Calculated properties

At the PBEsol level, Ca2LaZn2Ga2(11-20) [R-3m] (4.4 Å film) shows a surface energy of 0.98 J/m².